Computed values

r2SCAN+U run on Zn2FeRh3O8 [R-3m, rhombohedral], at 300 kelvin finished: cubic force at classical thermal amplitudes (% of harmonic) = 15, four-phonon percentage of the total scattering rate of heat-carrying phonons = 5, 100 × κC/(κP + κC) = 1
DFT (r2SCAN) run on BaGeN2 [Cmce, orthorhombic], at 600 kelvin finished: κL = 1.9 W m-1 K-1, lattice thermal conductivity without isotope scattering = 1.9 W m-1 K-1, polycrystalline lattice thermal conductivity (100 nm grain size) = 1.7 W m-1 K-1, lattice thermal diffusivity = 0.81 mm²/s, CV per unit volume = 2.32 MJ/(m³ K), heat-capacity-weighted anharmonic phonon linewidth as a percentage of frequency = 5.1